Calculated properties

Calculations on Sc3Mg3PtSi2 (P-62m) with r²SCAN yield a ratio of absorption cross-section to particle volume for a small sphere suspended in water at wavelengths of 400 to 700 nm of 16 μm²/μm³ and a ratio of absorption cross-section to particle volume for a small sphere suspended in water at wavelengths of 700 to 1350 nm of 4.9 μm²/μm³. Calculations on Sr2PdPt4Al3 (P-4m2) with r²SCAN yield a minimum Pt–Al interatomic distance of 2.46 angstrom, a minimum Pd–Pt interatomic distance of 2.67 angstrom and a minimum Sr–Pt interatomic distance of 3.17 angstrom. With r²SCAN, we obtain for Y3ReO7 (C2221) a n(Y 4d) per atom summed over filled states of 1.1, an yttrium 4d band centre (filled states only, valence band top at zero) of -4.49 eV, a n(Re 5d) per atom summed over filled states of 4.3, a rhenium 5d band centre (filled states only, valence band top at zero) of -4.75 eV, a n(O 2p) per atom summed over filled states of 4.9 and an oxygen 2p band centre (filled states only, valence band top at zero) of -4.18 eV. Calculations on HfRhIrSn (F-43m) with r²SCAN yield an unscreened Drude plasma energy of 2.23 eV, an unscreened plasma energy (minimum over polarisation directions) of 2.02 eV, an energy of the lowest plasmon mode of 14.35 eV, a solar absorptance αs (opaque) of 52 %, a luminous transmittance T_lum for a 10 nm thin film of 32 % and a mean imaginary part of the interband dielectric function from 800 to 2500 nm of 33. Calculations on LiLa4AuO8 (Cmmm) with r²SCAN yield an elastic shear modulus of 56.2 GPa, an E of 146 GPa, a Poisson's ratio ν of 0.30, a D_calc of 7.13 g/cc, a bulk modulus B of 123 GPa and a universal anisotropy of 0.99. Calculations on VCr2Ir3 (Cmmm) with r²SCAN yield a ΔHf of -0.37 eV atom⁻¹. Calculations on ScGaTeO6 (P-31c) with r²SCAN yield a valence-band hole effective mass within the ab plane of 6.8 mₑ and a hole effective mass along the c axis of 2.3 mₑ. Calculations on C6H4N2O5 (P212121) with r2SCAN+rVV10 yield a n(C 2p) per atom summed over filled states of 2.6, a carbon 2p band centre (filled states only, valence band top at zero) of -4.75 eV, a n(H 1s) per atom summed over filled states of 0.6, a hydrogen 1s band centre (filled states only, valence band top at zero) of -5.94 eV, a n(O 2p) per atom summed over filled states of 4.4 and an oxygen 2p band centre (filled states only, valence band top at zero) of -3.66 eV.